Calculated properties

When Se-site-doped 2H-WSe₂ (P63/mmc) with an atomic ratio F/(Se + F) of 1% (3.2×10²⁰ cm⁻³) (bulk, supercell with neutral dopants, fixed undoped r2SCAN+rVV10 lattice, Wyckoff site symmetry m, spin-orbit coupling omitted) is calculated with LAK on r2SCAN+rVV10 geometries (remark: not checked against measurements; another form is close in energy, and other methods may prefer it; other states lie between the host-like edges), the calculated shift in bandgap energy from the undoped to the doped crystal (host-like band edges) is 0.003 eV. When Zn2SnO4 (P4122) with Si on 6.25% of the Zn sites (1.5×10²¹ cm⁻³) (periodic array of neutral dopants, site beside 4 O, at the undoped r2SCAN lattice, site symmetry 2, no spin-orbit coupling) is calculated with r2SCAN (remark: the same calculation in HSE06 missed its lab check; another form is close in energy, and other methods may prefer it), the calculated shift in bandgap energy from the undoped to the doped crystal (host-like band edges) is -0.138 eV. When ZnO (hexagonal, P63mc) with 2.78% Bi occupancy on the Zn site (1.2×10²¹ cm⁻³) (periodic dopants in charge state q = 0, undoped lattice parameters from r2SCAN, w/o SOC) is calculated with LAK on r2SCAN geometries (remark: the same calculation in HSE06 missed its lab check), the calculated shift in bandgap energy from the undoped to the doped crystal (host-like band edges) is 0.345 eV. When GaP (space group F-43m) doped with 7.7×10²⁰ cm⁻³ Te occupying 3.12% of the P sublattice (periodic dopants in charge state q = 0, undoped lattice parameters from r2SCAN, w/o SOC) is calculated with TASK on r2SCAN geometries (remark: the same calculation in HSE06 missed its lab check), the calculated shift in bandgap energy from the undoped to the doped crystal (host-like band edges) is -0.060 eV.